{"compound": "Pb2HfTaO6", "space_group": "P4/mmm", "method": "DFT (PBEsol)", "ΔE_f [eV/atom]": -2.38}
{"compound": "monoclinic BaCaHf2O6", "space_group": "No. 6", "method": "SevenNet-l3i5 (machine-learned potential)", "K_0 [GPa]": 143}
{"compound": "trigonal Ba2SrTi3O9", "space_group": "No. 164", "method": "SevenNet-l3i5 (machine-learned potential)", "Voigt–Reuss–Hill shear modulus [GPa]": 98.47, "aggregate Young's modulus Y (VRH) [GPa]": 246.0, "elastic stiffness coefficient c11 [GPa]": 300.4, "elastic stiffness coefficient c12 [GPa]": 98.61, "elastic stiffness coefficient c13 [GPa]": 91.85, "elastic stiffness coefficient c33 [GPa]": 304.5}
{"compound": "anti-CdCl2-type Cs2O", "space_group": "R-3m", "system": "+2.4% biaxial strain in the (0001) plane", "method": "DFT (PBEsol)", "min. optical phonon freq. at Γ (imag. as negative) [cm^-1]": 49.53, "mean high-frequency relative permittivity": 4.483, "orientationally averaged refractive index in the long-wavelength limit": 2.117}